crystal, method, remark, static relative permittivity ε_r
"amorphous silicon aluminum oxynitride (Al/(Si+Al) = 0.27, N/(N+O) = 0.21)", r2SCAN, a learned potential made the glass, 5.83
"amorphous lanthanum hafnium scandium oxynitride (Hf/(La+Hf+Sc) = 0.23, Sc/(La+Hf+Sc) = 0.17, N/(N+O) = 0.34)", r2SCAN, a learned potential made the glass, 26.3
a-Ca0.4Si0.4Al0.2O1.5, r2SCAN, a learned potential made the glass, 8.51
a-Sn0.6Ga0.21Al0.19O1.8, r2SCAN, a learned potential made the glass, 13.6
a-Si0.73Al0.22Ca0.05O1.84, r2SCAN, a learned potential made the glass, 4.89
amorphous Hf67Sr22Ti11 oxide, r2SCAN, a learned potential made the glass, 18.3
a-Zn0.76In0.24Ox, r2SCAN, a learned potential made the glass, 13.6
a-Ge0.25As0.32Te0.28Se0.15, r2SCAN, a learned potential made the glass, 18.6
amorphous Al46Zr30Si15Hf9 oxide, r2SCAN, a learned potential made the glass, 13.2
a-Zr0.64Si0.2Hf0.16O2, r2SCAN, a learned potential made the glass, 18.7
a-Sn0.4Al0.33In0.27O1.7, r2SCAN, a learned potential made the glass, 13.4
amorphous Sn80Zn12Al8 oxide, r2SCAN, a learned potential made the glass, 14.3
a-Zn0.43Ga0.4Sn0.17O1.37, r2SCAN, a learned potential made the glass, 12.5
amorphous Y90Al5Zr5 oxide, r2SCAN, a learned potential made the glass, 18.1
a-Ge0.18Sb0.19Te0.18Se0.45, r2SCAN, a learned potential made the glass, 19.3
a-Zr0.74Si0.26O2, r2SCAN, a learned potential made the glass, 16.6
amorphous Hf92Si8 oxynitride with 16% N, r2SCAN, a learned potential made the glass, 20.5
amorphous Ge18Sb18Se64, r2SCAN, a learned potential made the glass, 13.4
a-Si0.75Zr0.25O2, r2SCAN, a learned potential made the glass, 5.86
a-Hf0.48Si0.25Zr0.17Al0.1O1.95, r2SCAN, a learned potential made the glass, 12.7
a-Sb0.19Se0.38S0.43, r2SCAN, a learned potential made the glass, 13.2
a-Zr0.69Sr0.18Ti0.13O1.82, r2SCAN, a learned potential made the glass, 21.5
a-Al0.36Hf0.36Si0.28O1.82, r2SCAN, a learned potential made the glass, 9.81
a-Zn0.55Al0.23Sn0.15Ga0.07O1.3, r2SCAN, a learned potential made the glass, 12.0
a-Sn0.58Zn0.22Hf0.14Si0.06O1.78, r2SCAN, a learned potential made the glass, 14.8
a-Zn0.39In0.21Sn0.21Al0.19O1.41, r2SCAN, a learned potential made the glass, 14.2
a-Hf0.57Ta0.37Zr0.06O2.19, r2SCAN, a learned potential made the glass, 17.5
a-Si0.46B0.3P0.24O1.97, r2SCAN, a learned potential made the glass, 4.06
a-Ge0.24As0.3Te0.46, r2SCAN, a learned potential made the glass, 20.6
a-Al0.61Hf0.39O1.7, r2SCAN, a learned potential made the glass, 12.7
a-Zr0.83Al0.11La0.06O1.92, r2SCAN, a learned potential made the glass, 22.8
amorphous Si70B16Mg14 oxynitride with 61% N, r2SCAN, a learned potential made the glass, 7.80